Calculated properties

hexagonal promethia, neutral V_O (4-fold site), 30-atom cell by r2SCAN meta-GGA => mean outward shift of the defect site's first shell of neighbours 0.016 Å, largest shift of a host atom 0.063 Å
dibismuth tetroxide (P1̄), Sc_Bi (6-fold site), 1 in 12 by r2SCAN meta-GGA => lattice constant a 5.256 Å, lattice constant b 5.499 Å, lattice constant c 6.659 Å, mean distance from the doped site to its 6 nearest neighbours 2.150 Å, change in volume per atom -3.027 %